polar o-Hf$_{0.5}$Zr$_{0.5}$O$_{2}$ with 12.5% of the cations replaced by Y and 3.12% of the O sites left vacant as compensation, (001) film, +2% biaxial strain, one Hf$_{14}$Zr$_{14}$Y$_{4}$O$_{62}$ SQS, lowest-barrier unconstrained switching path found, 32 f.u. by r²SCAN+rVV10 (remark: not checked against measurements) → polarisation switching barrier 29.5 meV per formula unit
α-quartz SiO2 (space group P3221), Zr on Si's site next to interstitial Li, charge 0, spin 1/2, about C2 symmetry, nucleus: O with 2 Si at 1.60 to 1.62 Å, 3.86 Å from the atom with the most spin, mean of 2 alike by r²SCAN on HSE06 geometries → oxygen-17 quadrupole coupling constant (QCC) -4.81 MHz, spin density integrated over the atom's Voronoi cell 0.002 electrons
bare anatase TiO2(001), etch step CCl4(g) → CCl3 (near the surface, with no covalent bond to it) + Cl (on 1 Ti), with the surface's Ti-O and Ti-O parted, where the CCl3 is held as a cation (CCl4 breaking its C-Cl bond), 1.28 nm² cell by r²SCAN+rVV10 (remark: the saddle may be that of another motion; the surface is metastable, as it has a lower form) → Bader charge of the reacting Ti atom at the transition state 2.26 e, Bader charge of the reacting O atom at the transition state -1.09 e, Bader charge of the reacting C atom at the transition state 0.46 e, Bader charge of the reacting Cl atom at the transition state -0.61 e
HfO2 (space group Pca21), W on Hf's site, net spin 2 μB at charge 0 and 3 μB at charge -1 by DD-r²SCAN (remark: such values missed their lab check) → E$_{rel}$ (q = 0, from the q = -1 geometry) 1.47 eV, HR factor, q = 0, starting at the q = -1 geometry 46, 1D effective phonon energy ħΩ, charge 0, 0/-1 CCD 28 meV, E$_{rel}$ (q = -1, from the q = 0 geometry) 1.43 eV, HR factor, q = -1, starting at the q = 0 geometry 54, 1D effective phonon energy ħΩ, charge -1, 0/-1 CCD 23 meV
hydroxylated wurtzite ZnO(0001) (5.6 bridging OH/nm²), C atom (in C2H5OZn; bonded to 3 H and C) of the adsorbed product of the step O-ZnEt* + H2O2 → O-Zn(OEt)* + H2O (earlier: ZnEt2 binds at O-H and loses Et as C2H6), adsorbed at an areal density of 0.92/nm² by r²SCAN ΔSCF on r²SCAN+rVV10 geometries (remark: not checked against measurements; the slab has an unscreened polarization field; the product may have lower forms) → C 1s chemical shift with respect to C bonded to 3 H and C in diethylzinc vapor -2.16 eV, initial-state part of the C 1s shift (relative to C bonded to 3 H and C in gaseous ZnEt2) -1.18 eV, final-state (screening) component of the C 1s core-level shift relative to C bonded to 3 H and one C neighbour in gaseous diethylzinc -0.98 eV
clean Ta(110), surface Ta atom (bonded to 10 Ta, and to Cl of the adsorbate; level with the adsorbate-free surface's top heavy atom; one of 4 alike) beside intact adsorbed MoCl5, adsorbed at an areal density of 0.81/nm² by r²SCAN+rVV10 (remark: at best metastable, as a reacted form is lower) → shortest Ta–Ta bond 2.73 angstrom, length of the longest tantalum–tantalum bond 3.38 angstrom, d(Ta–Cl_ads) 2.59 angstrom
gallium substituted into the Σ9 (221)[1$\bar{1}$0] symmetric tilt grain boundary of fcc aluminum, one gallium atom for every 0.48 nm² of grain boundary, elongated normal to it at 0 K with transverse dimensions constrained, 80-site bicrystal of least width 5.6 Å, boundaries separated by 14 Å, strain based on the clean bicrystal's length, positive values tensile by GGA-PBEsol → σ$_{nn}$(ε = 18%) 8.6 GPa
amorphous InGaZnO$_{4}$ (a-InGaZnO$_{4}$), H on metal at an O vacancy holding one H (charge -1; with two electrons trapped on metals) by r²SCAN (remark: such values missed their lab check, which had only other elements; a learned potential made the glass; most sites may ionize in a larger cell; some sites aren't minima in HSE06; some sites include a lasting rearrangement of the glass; most sites are probably less stable than at charge +1) → mean magnitude of the nuclear quadrupole coupling constant C_Q of ²H over the 9 sites bonded to 2 In 0.063 MHz, site-averaged ²H quadrupolar coupling magnitude abs(C_Q) over 7 sites bonded to 1 In and 1 Ga 0.073 MHz, site-averaged ²H quadrupolar coupling magnitude abs(C_Q) over 13 sites bonded to 1 In and 1 Zn 0.057 MHz, mean magnitude of the nuclear quadrupole coupling constant C_Q of ²H over the 7 sites bonded to 2 Zn 0.068 MHz